When NEt3 adsorbed on α-cristobalite SiO2(101) with 4.9 single silanols per nm² (molecularly adsorbed at 0.61 per nm²) is calculated with RPBE-D3//r2SCAN+rVV10 (remark: the same calculation in r2SCAN+rVV10 missed its lab check), the adsorption energy (negative if bound) is -0.99 eV.
When the BH2Cl adsorbate on Cu(111) is calculated with optB88-vdW//rev-vdW-DF2 (remark: the same calculation in rev-vdW-DF2 missed its lab check), the adsorption energy E_ads (negative = bound) is -0.91 eV and the formation energy taking BH3(g), HCl(g) and H2(g) as reference states is -1.87 eV.
When benzotriazole adsorbed on Ir(111), with a quarter layer of O in fcc hollows (2×2) (coverage 0.98 per nm², intact) is calculated with r2SCAN+rVV10 (remark: not checked against measurements), the adsorption energy (negative if bound) is -1.89 eV.
We ran RPBE on CH2 on clean Ru(0001) (molecularly adsorbed at 0.99 per nm²) (remark: the same calculation in r2SCAN+rVV10 missed its lab check) and found that its adsorption energy (negative if bound) is -4.09 eV.
We ran HSE06-D3//r2SCAN+rVV10 on MoF6 on m-HfO2(-111) bearing 2.3 singly coordinated OH, 2.3 bridging OH and 2.3 molecular H2O per nm² (molecularly adsorbed at 0.76 per nm²) (remark: not checked against measurements; a bond of the surface opens) and found that its adsorption energy (negative if bound) is -2.37 eV.
When atomic Cl adsorbed on Si(111), with one CH3 on each top Si atom (0.87/nm² coverage) is calculated with HSE06-D3//r2SCAN+rVV10 (remark: not checked against measurements; the program warned about an electronic state; the gap nearly closes, so it's sensitive to the cell and method), the adsorption energy (negative if bound) is -0.72 eV and the E(adsorbate/surface) − E(surface) − ½E(Cl2) is 0.60 eV.
We ran ωB97M-V//r2SCAN+rVV10 on trisilylamine adsorbed on Ge(100)-(2×1), with one H on each dimer atom (coverage 0.78 per nm², intact) (remark: not checked against measurements) and found that its adsorption energy (negative if bound) is -0.58 eV.
We ran r2SCAN+rVV10 on Ru(EtCp)2 adsorbed on bare β-Mo2N(001) (molecularly adsorbed at 0.69 per nm²) (remark: this method missed its lab check; partly dissociated, with a bond stretched by over 18%; the surface is metastable, as it has a lower form) and found that its adsorption energy (negative if bound) is -2.39 eV.
When acetylacetone (enol) adsorbed on Mo(110), with half a layer of O in threefold hollows (2×1) (molecularly adsorbed at 0.89 per nm²) is calculated with r2SCAN+rVV10 (remark: not checked against measurements; at best metastable, as a reacted form is lower in r2SCAN+rVV10), the adsorption energy (negative if bound) is -1.28 eV.
We ran r2SCAN+rVV10 in VASP on Ti(OiPr)4 adsorbed on fluorinated α-Al2O3(0001), with 15.3 bridging F per nm² (coverage 0.73 per nm², intact) (remark: not checked against measurements) and found that its adsorption energy (negative if bound) is -0.83 eV.
We ran RPBE-D3//r2SCAN+rVV10 on atomic F adsorbed on 4H-SiC(0001), with one OH on each top Si atom (1.02/nm² coverage) (remark: not checked against measurements; a self-trapped state could be lower; the gap nearly closes, so it's sensitive to the cell and method; an idealized termination) and found that its adsorption energy (negative if bound) is -1.79 eV and its E(adsorbate/surface) − E(surface) − ½E(F2) is -0.81 eV.
We ran RPBE//rev-vdW-DF2 on N2O* on Cl-precovered Rh(111), 6.0 Cl nm⁻² (slab cell with a surface area of 1.01 nm²) (remark: the same calculation in rev-vdW-DF2 missed its lab check on clean surfaces) and found that its adsorption energy E_ads (negative = bound) is 0.05 eV and its shift in adsorption energy vs. the clean surface (positive if weaker) is -0.18 eV.
We ran RPA+rSE@PBEsol//r2SCAN+rVV10 on HNMe2 adsorbed on bare anatase TiO2(101) (coverage 0.86 per nm², intact) (remark: this method missed its lab check) and found that its adsorption energy (negative if bound) is -1.68 eV.
We ran rev-vdW-DF2//r2SCAN+rVV10 on SiH4 on β-Si3N4(0001) with 6.0 F and 6.0 NH per nm² (molecularly adsorbed at 0.67 per nm²) (remark: not checked against measurements) and found that its adsorption energy (negative if bound) is -0.23 eV.
When O2/Mo5Si3(110) (Si-terminated) is calculated with optB88-vdW//rev-vdW-DF2 (remark: the same calculation in rev-vdW-DF2 missed its lab check; some starts fell apart, so it may be short-lived), the adsorption energy E_ads (negative = bound) is -2.86 eV and the energy of formation from H2O(g) and H2(g) is 1.91 eV.
We ran rev-vdW-DF2//r2SCAN+rVV10 on HBr on hydroxylated monoclinic ZrO2(-111) with 4.5 bridging OH per nm² (molecularly adsorbed at 0.75 per nm²) (remark: not checked against measurements; at best metastable, as a reacted form is lower in r2SCAN+rVV10) and found that its adsorption energy (negative if bound) is -0.36 eV.
We ran RPBE-D3//r2SCAN+rVV10 on PhSH adsorbed on diamond(100)-(2×1), with one H on each dimer atom (molecularly adsorbed at 0.99 per nm²) (remark: not checked against measurements) and found that its adsorption energy (negative if bound) is -0.48 eV.
When WF6 adsorbed on θ-TaN(0001) terminated by a complete layer of NH at the sites of the next N (molecularly adsorbed at 1.12 per nm²) is calculated with rev-vdW-DF2 (remark: not checked against measurements; an idealized termination), the adsorption energy (negative if bound) is -0.82 eV.
When H2O on GaN(0001) where there are three F to every four outermost Ga atoms (molecularly adsorbed at 0.95 per nm²) is calculated with HSE06-D3//r2SCAN+rVV10 (remark: not checked against measurements; the slab has an unscreened polarization field; a bond of the surface opens), the adsorption energy (negative if bound) is -1.90 eV.
We ran rev-vdW-DF2 on Ru(EtCp)2 adsorbed on bare NiSi(010), in the setting Pnma, whose b is the shortest axis (molecularly adsorbed at 0.44 per nm²) (remark: not checked against measurements; the thin slab distorts; the surface is metastable, as it has a lower form) and found that its adsorption energy (negative if bound) is -1.02 eV.
We ran RPA+rSE@PBEsol//r2SCAN+rVV10 on AlMe3 adsorbed on bare wurtzite ZnO(10-10) (molecularly adsorbed at 0.75 per nm²) (remark: not checked against measurements; counts from the monomer, though the vapour can be largely dimers; at best metastable, as a reacted form is lower in r2SCAN+rVV10) and found that its adsorption energy (negative if bound) is -2.23 eV.
When ZnMe2 adsorbed on bare W(110) (molecularly adsorbed at 0.88 per nm²) is calculated with vdW-DF2 (remark: the same calculation in r2SCAN+rVV10 missed its lab check; at best metastable, as a reacted form is lower in r2SCAN+rVV10), the adsorption energy (negative if bound) is -0.62 eV.
When Ti(N(CH3)2)4 adsorbed on Si-terminated C49-TiSi2(021) (axes a < c < b) is calculated with optB88-vdW//rev-vdW-DF2 (remark: the same calculation in rev-vdW-DF2 missed its lab check), the adsorption energy E_ads (negative = bound) is -1.80 eV and the E_f (vs. Ti(s), CH4(g), NH3(g), H2(g)) is 3.66 eV.